DFT results

rev-vdW-DF2 gives V2SrO6 (No. 12) a theoretical lowest direct bandgap of 2.478 eV.
r²SCAN predicts that In2Cu2Co (No. 156) (remark: doubtful) has a lowest ω_opt(Γ) (< 0 if imaginary) of -58.34 cm-1.
optB88-vdW gives SnAu2Sb (No. 166) (+0.75% isotropic strain within the (11-20) plane) an atomic volume of 24.8 Å3/atom.
SOGGA gives RuPtP (F-43m) a density of states within about 0.2 eV of the Fermi energy of 0.331 states/eV per atom, an average electron speed at the Fermi level of 8.703 10⁵ m/s, a Hill-averaged shear modulus GH of 104.2 GPa, a VRH-averaged elastic modulus E of 277.4 GPa, a C11 of 553.9 GPa and a C12 of 133.9 GPa.
r2SCAN+D3(BJ)-ATM+SOC gives YBS3 (C2/m) a formation enthalpy of -1.42 eV per atom.
DD-RSH-CAM predicts that CdGeO3 ilmenite has a theoretical lowest direct bandgap of 4.812 eV.
GGA-PBEsol gives Zr3ON (No. 148) (remark: without LO-TO splitting) an ω_max(Γ) of 523 cm-1.
AM05 gives Au2Nb5Ta3 (No. 38) (remark: doubtful: it includes the strain energy of another functional's geometry) a ΔH_mix relative to Ta4Au (Fmmm) and Nb4Au (Fmmm) of -3.998 meV/atom.
PET-OMat-S (machine-learned potential) predicts that Ni2PtRuGe2 (No. 99) has a C44 of 52.89 GPa and a νH of 0.382.
GFN1-xTB (tight binding) predicts that Ti3C2N (No. 164) (+1.6% uniaxial deformation along [1-100]) has an atomic volume of 9.7 Å3/atom.
MACE-MPA-0 (machine-learned potential) gives In3Pd2 (No. 164) (-2.4% uniaxial deformation along [0001]) a lowest ω_opt(Γ) (< 0 if imaginary) of 77.93 cm-1.
HSE06+D3(BJ) gives BiGaSe (No. 11) a theoretical lowest direct bandgap of 0.901 eV, a hole effective mass (harmonic mean over directions) of 0.131 m_0, a Hill-averaged shear modulus GH of 15.69 GPa, a VRH-averaged elastic modulus E of 39.06 GPa and a νH of 0.245.